Relaxed structures from a DFT study of interstitial W at the Frank partial of vacancy type in Si (Fd-3m)

They can include metastable forms and reference structures, such as a clean host or a free molecule. Learned potentials proposed many of the starting structures, and made any amorphous part.

The defect in the dipole's cell (Si616W), relaxed in r2SCAN:
617
Lattice="21.269 -20.057 -2.2998 19.0102 20.057 1.6686 0 0 15.3992" pbc="T T T"
Si 34.021 -6.056 -0.572
Si 34.02 -3.651 -0.582
Si 36.254 -2.785 -0.602
Si 31.858 -7.093 -0.545
Si 29.49 -3.715 -0.535
Si 22.979 -13.412 -0.357
Si 23.001 -11.068 -0.366
Si 29.71 -10.627 -0.448
Si 25.225 -10.233 -0.398
Si 25.227 -7.897 -0.402
Si 20.757 -7.279 -0.366
Si 27.408 -6.986 -0.442
Si 20.76 -4.97 -0.369
Si 27.347 -4.672 -0.444
Si 16.355 -4.16 -0.355
Si 22.965 -4.196 -0.385
Si 22.931 -1.903 -0.367
Si 18.633 -1.133 -0.401
Si 25.093 -1.118 -0.387
Si 18.418 -17.275 -0.312
Si 20.694 -16.531 -0.332
Si 20.724 -14.184 -0.33
Si 16.21 -13.274 -0.282
Si 16.218 -10.918 -0.285
Si 18.497 -10.315 -0.326
Si 18.517 -7.998 -0.341
Si 14.027 -6.863 -0.293
Si 14.047 -4.532 -0.334
Si 24.946 1.137 -0.252
Si 11.763 -9.685 -0.183
Si 11.735 -7.301 -0.158
Si 7.354 -6.038 -0.079
Si 7.388 -3.625 -0.039
Si 9.661 -2.878 -0.047
Si 0.552 0.391 0.036
Si 2.804 -0.38 0.052
Si 7.31 0.435 0.135
Si 9.548 -0.35 0.242
Si 28.992 0.369 0.177
Si 32.879 -2.858 1.337
Si 13.203 -1.364 1.26
Si 32.964 -0.395 1.282
Si 39.68 -0.378 1.323
Si 37.43 0.397 1.317
Si 30.732 -6.411 1.408
Si 30.755 -4.001 1.411
Si 15.483 -1.137 1.41
Si 32.94 3.758 1.423
Si 32.952 6.156 1.433
Si 26.363 -13.279 1.541
Si 26.388 -10.908 1.526
Si 28.576 -9.925 1.491
Si 28.602 -7.546 1.485
Si 24.113 -7.172 1.537
Si 24.113 -4.846 1.545
Si 26.306 -3.941 1.533
Si 19.687 -1.909 1.513
Si 21.847 -1.147 1.543
Si 30.862 0.636 1.52
Si 15.453 1.127 1.508
Si 28.556 7.402 1.52
Si 28.522 9.782 1.534
Si 21.845 -17.29 1.592
Si 24.108 -16.499 1.578
Si 17.316 -14.112 1.636
Si 24.131 -14.139 1.567
Si 19.592 -13.422 1.603
Si 19.618 -11.083 1.597
Si 21.871 -10.328 1.566
Si 15.118 -10.069 1.648
Si 21.889 -7.996 1.561
Si 15.119 -7.727 1.627
Si 17.411 -7.226 1.586
Si 17.438 -4.928 1.569
Si 19.66 -4.215 1.556
Si 12.972 -3.645 1.589
Si 26.095 -1.645 1.648
Si 21.798 1.155 1.606
Si 17.561 1.949 1.572
Si 30.688 3.09 1.555
Si 23.961 4.194 1.613
Si 26.253 4.607 1.603
Si 19.567 5.008 1.64
Si 26.27 6.94 1.593
Si 21.786 8.048 1.635
Si 21.797 10.367 1.642
Si 24.074 11.003 1.61
Si 24.088 13.361 1.625
Si 12.843 -10.611 1.726
Si 23.96 1.916 1.672
Si 17.369 4.226 1.658
Si 12.779 4.406 1.729
Si 12.804 6.782 1.749
Si 19.55 7.315 1.659
Si 14.991 7.8 1.705
Si 15.018 10.16 1.715
Si 17.244 11.042 1.683
Si 17.269 13.395 1.69
Si 19.524 14.19 1.665
Si 19.547 16.54 1.679
Si 21.822 17.296 1.666
Si 8.412 -6.974 1.831
Si 10.659 -6.35 1.791
Si 10.666 -3.936 1.836
Si 10.563 10.563 1.77
Si 3.965 -3.541 1.915
Si 6.239 -2.796 1.902
Si 10.697 3.132 1.928
Si 6.225 3.648 1.937
Si 6.235 6.038 1.91
Si 8.417 7.03 1.876
Si 6.187 -0.387 2.034
Si 3.945 0.405 1.99
Si 3.985 2.795 1.951
Si 27.857 -0.169 2.113
Si 10.572 0.67 2.224
Si 12.623 -0.12 3.128
Si 29.839 -0.742 3.221
Si 36.312 -0.392 3.246
Si 34.087 0.415 3.227
Si 31.869 -7.11 3.33
Si 34.025 -6.056 3.277
Si 34.023 -3.652 3.265
Si 29.649 -3.207 3.315
Si 36.261 -2.788 3.251
Si 16.5 -1.893 3.346
Si 34.034 2.841 3.323
Si 36.3 3.578 3.297
Si 29.714 -10.634 3.41
Si 27.482 -6.826 3.421
Si 27.529 -4.448 3.437
Si 18.651 -1.135 3.43
Si 14.241 1.58 3.426
Si 29.621 6.474 3.443
Si 31.875 7.063 3.378
Si 18.428 -17.274 3.548
Si 20.702 -16.525 3.525
Si 20.734 -14.175 3.523
Si 22.991 -13.392 3.496
Si 23.022 -11.041 3.487
Si 18.478 -10.337 3.526
Si 25.253 -10.178 3.456
Si 18.496 -8.019 3.511
Si 25.288 -7.82 3.454
Si 20.735 -7.3 3.488
Si 20.733 -4.993 3.484
Si 14.047 -4.532 3.514
Si 16.356 -4.16 3.492
Si 22.932 -4.223 3.473
Si 22.772 -1.939 3.51
Si 18.595 1.165 3.483
Si 20.744 1.934 3.518
Si 27.333 3.683 3.509
Si 29.626 4.079 3.45
Si 22.88 4.963 3.542
Si 22.892 7.265 3.549
Si 25.174 7.802 3.517
Si 25.168 10.144 3.523
Si 27.442 10.699 3.474
Si 16.18 -13.312 3.568
Si 16.196 -10.949 3.566
Si 14.025 -6.864 3.556
Si 24.882 -1.132 3.555
Si 24.915 1.141 3.632
Si 13.983 3.861 3.627
Si 20.666 4.241 3.554
Si 16.17 4.817 3.594
Si 16.161 7.143 3.62
Si 18.384 7.997 3.589
Si 18.398 10.33 3.601
Si 13.875 10.878 3.647
Si 20.649 11.106 3.572
Si 13.897 13.257 3.647
Si 20.673 13.445 3.584
Si 16.121 14.137 3.619
Si 22.948 14.156 3.557
Si 16.134 16.503 3.621
Si 18.394 17.302 3.607
Si 11.76 -9.689 3.667
Si 11.734 -7.304 3.691
Si 27.205 1.365 3.74
Si 11.668 7.471 3.688
Si 11.702 9.858 3.69
Si 7.352 -6.035 3.769
Si 7.387 -3.623 3.81
Si 9.66 -2.878 3.802
Si 9.55 3.876 3.848
Si 9.56 6.303 3.8
Si 2.8 -0.378 3.904
Si 0.547 0.392 3.892
Si 7.363 2.867 3.865
Si 7.309 0.435 3.985
Si 9.549 -0.35 4.092
Si 13.216 -1.364 5.107
Si 32.976 -0.425 5.138
Si 30.755 -3.946 5.239
Si 32.909 -2.872 5.204
Si 39.681 -0.379 5.186
Si 30.747 0.349 5.15
Si 37.432 0.396 5.188
Si 28.576 -9.911 5.337
Si 28.614 -7.525 5.334
Si 30.726 -6.37 5.253
Si 15.499 -1.137 5.256
Si 15.461 1.127 5.346
Si 30.611 2.922 5.303
Si 32.878 3.669 5.262
Si 32.916 6.092 5.284
Si 21.851 -17.289 5.446
Si 24.111 -16.496 5.429
Si 24.135 -14.135 5.417
Si 26.365 -13.273 5.39
Si 19.617 -11.084 5.445
Si 26.393 -10.899 5.376
Si 21.872 -10.32 5.415
Si 21.895 -7.988 5.407
Si 17.398 -7.236 5.438
Si 24.123 -7.147 5.381
Si 17.424 -4.939 5.42
Si 24.128 -4.819 5.387
Si 19.642 -4.225 5.409
Si 26.319 -3.872 5.366
Si 12.974 -3.644 5.438
Si 19.627 -1.918 5.384
Si 21.769 -1.15 5.431
Si 17.571 1.946 5.404
Si 26.25 4.588 5.425
Si 26.262 6.925 5.427
Si 28.546 7.401 5.376
Si 28.517 9.78 5.389
Si 17.307 -14.122 5.485
Si 19.586 -13.423 5.451
Si 15.106 -10.083 5.497
Si 15.108 -7.739 5.477
Si 26.093 -1.576 5.486
Si 21.729 1.152 5.462
Si 23.875 1.912 5.527
Si 17.369 4.223 5.504
Si 23.951 4.188 5.466
Si 19.566 5.005 5.484
Si 19.549 7.313 5.504
Si 21.785 8.045 5.478
Si 21.795 10.365 5.488
Si 17.244 11.043 5.532
Si 24.072 11.004 5.452
Si 17.269 13.397 5.539
Si 24.086 13.362 5.471
Si 19.523 14.191 5.515
Si 19.547 16.541 5.529
Si 21.821 17.298 5.516
Si 12.832 -10.627 5.574
Si 10.659 -6.349 5.639
Si 12.781 4.405 5.578
Si 12.806 6.781 5.597
Si 14.991 7.8 5.554
Si 15.019 10.161 5.565
Si 10.57 10.552 5.633
Si 8.411 -6.969 5.68
Si 10.667 -3.934 5.684
Si 27.719 0.128 5.748
Si 8.419 7.025 5.73
Si 3.963 -3.541 5.764
Si 6.238 -2.796 5.753
Si 3.944 0.404 5.841
Si 3.985 2.794 5.802
Si 10.699 3.13 5.777
Si 6.225 3.646 5.788
Si 6.236 6.036 5.763
Si 6.186 -0.387 5.885
Si 10.579 0.668 6.072
Si 29.655 -0.682 6.954
Si 12.633 -0.119 6.975
Si 34.03 -6.059 7.131
Si 34.038 -3.659 7.127
Si 29.579 -3.169 7.127
Si 36.266 -2.79 7.108
Si 36.281 -0.394 7.108
Si 34.036 0.402 7.101
Si 36.28 3.57 7.145
Si 31.869 -7.101 7.164
Si 16.485 -1.895 7.211
Si 34.006 2.822 7.174
Si 29.608 3.994 7.246
Si 31.86 7.04 7.221
Si 22.989 -13.391 7.344
Si 23.021 -11.04 7.334
Si 29.716 -10.629 7.252
Si 25.251 -10.174 7.303
Si 25.285 -7.816 7.298
Si 20.734 -7.3 7.334
Si 27.475 -6.82 7.261
Si 20.732 -4.993 7.331
Si 27.505 -4.444 7.271
Si 16.35 -4.162 7.344
Si 22.933 -4.221 7.317
Si 18.631 -1.135 7.31
Si 18.56 1.165 7.338
Si 14.255 1.579 7.271
Si 29.617 6.419 7.27
Si 25.165 7.807 7.35
Si 27.437 10.707 7.321
Si 18.42 -17.276 7.393
Si 20.697 -16.526 7.372
Si 20.731 -14.176 7.371
Si 16.169 -13.318 7.415
Si 16.191 -10.954 7.414
Si 18.474 -10.34 7.374
Si 18.495 -8.021 7.359
Si 14.022 -6.866 7.406
Si 14.043 -4.534 7.364
Si 22.77 -1.939 7.361
Si 24.877 -1.119 7.402
Si 20.7 1.938 7.377
Si 27.296 3.719 7.36
Si 20.655 4.244 7.405
Si 16.174 4.814 7.443
Si 22.869 4.967 7.392
Si 22.884 7.267 7.398
Si 18.386 7.995 7.437
Si 25.164 10.148 7.362
Si 18.399 10.329 7.449
Si 20.65 11.104 7.42
Si 20.673 13.443 7.433
Si 22.947 14.157 7.404
Si 11.757 -9.69 7.512
Si 11.731 -7.305 7.539
Si 24.826 1.149 7.487
Si 27.096 1.423 7.549
Si 13.987 3.858 7.474
Si 16.163 7.142 7.468
Si 11.672 7.463 7.54
Si 11.711 9.846 7.545
Si 13.878 10.877 7.498
Si 13.9 13.258 7.498
Si 16.125 14.136 7.471
Si 16.137 16.5 7.475
Si 18.395 17.301 7.46
Si 7.353 -6.035 7.62
Si 7.388 -3.623 7.66
Si 9.661 -2.878 7.651
Si 0.552 0.391 7.747
Si 7.365 2.865 7.715
Si 9.552 3.872 7.697
Si 9.564 6.297 7.65
Si 2.803 -0.381 7.758
Si 7.311 0.434 7.833
Si 9.551 -0.351 7.94
Si 30.725 -3.941 9.042
Si 32.879 -2.877 9.043
Si 13.207 -1.361 8.961
Si 32.845 -0.431 8.985
Si 39.676 -0.38 9.036
Si 30.553 0.338 9.014
Si 37.423 0.394 9.034
Si 30.719 -6.366 9.076
Si 15.487 -1.136 9.116
Si 32.845 3.656 9.107
Si 32.901 6.083 9.132
Si 26.365 -13.273 9.236
Si 26.392 -10.9 9.22
Si 28.576 -9.912 9.178
Si 28.61 -7.527 9.17
Si 24.122 -7.142 9.226
Si 24.126 -4.811 9.233
Si 26.315 -3.861 9.208
Si 19.655 -1.916 9.246
Si 15.456 1.128 9.206
Si 30.563 2.917 9.156
Si 28.54 7.398 9.198
Si 28.516 9.778 9.225
Si 21.849 -17.289 9.292
Si 24.11 -16.496 9.276
Si 17.305 -14.119 9.33
Si 24.134 -14.135 9.264
Si 19.585 -13.423 9.298
Si 19.617 -11.083 9.293
Si 21.872 -10.319 9.262
Si 15.109 -10.077 9.344
Si 21.896 -7.985 9.254
Si 15.111 -7.734 9.325
Si 17.402 -7.232 9.287
Si 17.428 -4.935 9.269
Si 19.647 -4.222 9.259
Si 12.973 -3.643 9.288
Si 26.095 -1.557 9.326
Si 21.804 -1.147 9.302
Si 21.691 1.153 9.313
Si 17.564 1.948 9.27
Si 23.937 4.196 9.318
Si 26.223 4.639 9.266
Si 19.566 5.008 9.34
Si 26.248 6.961 9.266
Si 21.784 8.046 9.331
Si 21.795 10.366 9.338
Si 24.07 11.009 9.295
Si 24.085 13.365 9.318
Si 12.834 -10.617 9.42
Si 23.823 1.92 9.39
Si 17.369 4.226 9.358
Si 12.785 4.398 9.427
Si 12.811 6.772 9.447
Si 19.548 7.315 9.356
Si 14.995 7.797 9.404
Si 15.022 10.159 9.415
Si 17.247 11.04 9.383
Si 17.271 13.394 9.39
Si 19.525 14.189 9.366
Si 19.546 16.539 9.381
Si 21.821 17.295 9.368
Si 8.413 -6.974 9.529
Si 10.659 -6.348 9.489
Si 10.667 -3.934 9.534
Si 27.615 0.252 9.531
Si 10.571 10.558 9.473
Si 3.966 -3.545 9.615
Si 6.24 -2.797 9.603
Si 10.7 3.127 9.627
Si 6.227 3.647 9.637
Si 6.238 6.038 9.61
Si 8.42 7.028 9.575
Si 6.191 -0.389 9.734
Si 3.95 0.404 9.691
Si 3.988 2.795 9.652
Si 10.575 0.668 9.922
Si 12.625 -0.118 10.829
Si 29.533 -3.218 10.929
Si 29.369 -0.76 10.859
Si 36.258 -0.396 10.943
Si 34.003 0.403 10.912
Si 31.866 -7.117 10.984
Si 34.021 -6.062 10.978
Si 34.007 -3.659 10.971
Si 36.246 -2.793 10.957
Si 33.995 2.829 11.015
Si 36.275 3.571 10.99
Si 29.714 -10.639 11.092
Si 25.246 -10.185 11.149
Si 25.275 -7.831 11.142
Si 27.459 -6.85 11.1
Si 27.48 -4.485 11.112
Si 16.491 -1.893 11.061
Si 14.248 1.579 11.13
Si 29.57 4.061 11.063
Si 29.604 6.458 11.105
Si 31.856 7.054 11.065
Si 18.419 -17.273 11.236
Si 20.696 -16.526 11.218
Si 20.73 -14.176 11.218
Si 22.987 -13.394 11.192
Si 23.018 -11.044 11.182
Si 18.482 -10.331 11.222
Si 18.502 -8.013 11.208
Si 20.741 -7.294 11.183
Si 20.737 -4.987 11.18
Si 14.047 -4.53 11.214
Si 16.355 -4.16 11.195
Si 22.936 -4.214 11.167
Si 22.839 -1.93 11.231
Si 18.639 -1.133 11.161
Si 18.565 1.166 11.201
Si 20.705 1.94 11.245
Si 27.259 3.776 11.185
Si 25.16 7.835 11.194
Si 25.161 10.166 11.211
Si 27.442 10.699 11.169
Si 16.184 -13.299 11.262
Si 16.2 -10.938 11.262
Si 14.026 -6.861 11.255
Si 24.968 -1.124 11.295
Si 24.792 1.146 11.324
Si 13.986 3.859 11.329
Si 20.66 4.247 11.261
Si 16.172 4.816 11.296
Si 22.875 4.971 11.253
Si 16.163 7.143 11.321
Si 22.886 7.272 11.252
Si 18.387 7.995 11.291
Si 18.4 10.328 11.302
Si 13.879 10.874 11.348
Si 20.652 11.104 11.272
Si 13.902 13.254 11.35
Si 20.674 13.442 11.284
Si 16.125 14.134 11.322
Si 22.95 14.151 11.257
Si 16.135 16.498 11.33
Si 18.394 17.299 11.314
Si 11.763 -9.681 11.362
Si 11.734 -7.298 11.389
Si 27.033 1.492 11.392
Si 11.674 7.459 11.384
Si 11.713 9.842 11.384
Si 7.354 -6.038 11.47
Si 7.388 -3.625 11.51
Si 9.661 -2.879 11.502
Si 9.553 3.871 11.545
Si 9.565 6.295 11.495
Si 2.806 -0.381 11.604
Si 0.556 0.392 11.591
Si 7.366 2.864 11.563
Si 7.312 0.433 11.683
Si 9.55 -0.351 11.791
Si 30.744 0.524 12.659
Si 30.696 -4.007 12.847
Si 13.204 -1.363 12.811
Si 32.9 -0.436 12.841
Si 30.725 -6.416 12.906
Si 32.842 -2.897 12.902
Si 39.676 -0.379 12.874
Si 37.422 0.397 12.865
Si 32.871 3.708 12.948
Si 28.576 -9.933 13.022
Si 28.597 -7.557 13.01
Si 26.326 -3.816 13.043
Si 15.484 -1.136 12.963
Si 30.562 3.064 12.973
Si 32.916 6.122 12.977
Si 21.846 -17.291 13.139
Si 24.109 -16.499 13.124
Si 24.131 -14.14 13.113
Si 19.592 -13.416 13.147
Si 26.364 -13.282 13.083
Si 19.623 -11.075 13.142
Si 26.386 -10.912 13.067
Si 21.877 -10.314 13.111
Si 21.904 -7.977 13.102
Si 17.41 -7.226 13.137
Si 24.133 -7.137 13.073
Si 17.435 -4.93 13.12
Si 24.143 -4.798 13.078
Si 19.656 -4.218 13.11
Si 12.974 -3.644 13.138
Si 19.667 -1.913 13.093
Si 26.45 -1.458 13.112
Si 21.818 -1.146 13.144
W 28.436 0.298 13.094
Si 15.456 1.127 13.061
Si 17.565 1.949 13.128
Si 26.239 4.706 13.106
Si 26.245 7.013 13.115
Si 28.55 7.4 13.062
Si 28.525 9.78 13.082
Si 17.314 -14.106 13.18
Si 15.12 -10.065 13.196
Si 15.119 -7.724 13.175
Si 21.718 1.156 13.177
Si 17.368 4.227 13.21
Si 23.962 4.2 13.175
Si 19.566 5.008 13.192
Si 19.551 7.315 13.21
Si 21.787 8.049 13.184
Si 21.797 10.367 13.191
Si 17.246 11.041 13.234
Si 24.075 11.001 13.157
Si 17.271 13.394 13.241
Si 24.088 13.359 13.174
Si 19.526 14.188 13.216
Si 19.55 16.538 13.231
Si 21.824 17.294 13.217
Si 12.844 -10.599 13.271
Si 10.66 -6.349 13.34
Si 23.857 1.921 13.256
Si 12.781 4.404 13.28
Si 12.807 6.779 13.299
Si 14.993 7.799 13.256
Si 15.021 10.159 13.267
Si 10.569 10.546 13.31
Si 8.413 -6.974 13.38
Si 10.667 -3.935 13.385
Si 8.419 7.022 13.42
Si 3.967 -3.544 13.465
Si 6.241 -2.798 13.453
Si 3.949 0.403 13.539
Si 3.987 2.793 13.499
Si 10.698 3.131 13.478
Si 6.226 3.645 13.484
Si 6.236 6.034 13.456
Si 6.19 -0.388 13.584
Si 10.573 0.67 13.773
Si 28.884 -1.591 14.356
Si 27.12 1.65 14.629
Si 12.623 -0.119 14.678
Si 36.28 -0.388 14.78
Si 34.043 0.439 14.765
Si 36.285 3.583 14.836
Si 16.487 -1.894 14.906
Si 34.004 2.862 14.862
Si 31.881 7.078 14.92
Si 14.243 1.58 14.979
Si 27.326 3.884 15.026
Si 29.652 4.061 14.991
Si 29.637 6.463 14.98
Si 27.443 10.701 15.021
Si 18.577 1.167 15.055
Si 20.722 1.938 15.103
Si 20.664 4.245 15.11
Si 16.17 4.816 15.146
Si 22.878 4.973 15.095
Si 22.89 7.273 15.105
Si 25.172 7.811 15.075
Si 18.386 7.996 15.141
Si 25.168 10.149 15.078
Si 20.651 11.104 15.123
Si 20.674 13.443 15.135
Si 22.95 14.152 15.108
Si 13.984 3.86 15.179
Si 16.162 7.143 15.171
Si 11.668 7.469 15.236
Si 11.703 9.856 15.237
Si 18.399 10.329 15.152
Si 13.875 10.877 15.198
Si 13.896 13.257 15.198
Si 16.121 14.136 15.17
Si 16.134 16.501 15.173
Si 18.394 17.301 15.158
Si 9.56 6.302 15.348
Si 7.364 2.867 15.414
Si 9.55 3.876 15.397
